Calculated properties

Formula & Symmetry & Functional & Remark & Theoretical electronic band gap [eV] \\
\hline
triclinic V4O3F9 & P1, #1 & r2SCAN+U & - & 0.90 \\
cubic Cs3CrH6 & Fm-3m, #225 & r²SCAN & - & 2.93 \\
SrPdAg4 & P-6m2 & r²SCAN & - & 0.00 \\
orthorhombic Ce2TiTaN5 & Cmc2_1, #36 & HSE & - & 0.00 \\
orthorhombic MnPd2O6 & Pnnm, #58 & HSE & - & 1.34 \\
AgC2N2H4S & P-1 & HSE & - & 4.31 \\
tetragonal Mg2ZrCu & P4mm, #99 & r²SCAN & - & 0.00 \\
monoclinic CsFeI4 & P2_1/c, #14 & HSE & - & 2.19 \\
AgAu4Bi & P6/mmm & HSE & - & 0.00 \\
CsSnAs & C2/m & HSE & - & 0.31 \\
monoclinic Ca5P8 & C2/m, #12 & GW (G0W0@r2SCAN) & - & 2.17 \\
orthorhombic La12GaSi5 & Immm, #71 & r²SCAN & - & 0.00 \\
K2RaF4 & I41/amd & HSE & - & 7.57 \\
ErWB4 & Pbam & GW (G0W0@HSE06) & 4f levels left out & 0.46 \\
rhombohedral Ca4Y3ScTe8 & R-3m, #166 & HSE & - & 0.00 \\
cubic Rb4CaPu3O12 & Im-3m, #229 & r²SCAN & - & 0.40 \\
triclinic SrMgNi(PO4)2 & P-1, #2 & HSE & - & 5.40 \\
hexagonal Gd7Pd3 & P6_3mc, #186 & r²SCAN & - & 0.00 \\
rhombohedral NaCeTeSe & R3m, #160 & HSE & - & 2.28 \\
C13H12ClN3O3S & P-1 & r2SCAN+rVV10 & - & 3.36 \\
cubic MgB12 & Fm-3m, #225 & HSE & - & 1.05 \\
monoclinic Y6Sb2Te3S & C2/m, #12 & HSE & - & 0.00 \\
triclinic C13H11N3O2S & P-1, #2 & HSE & - & 4.01 \\
orthorhombic CsGaCl4 & Pnma, #62 & HSE & - & 6.15 \\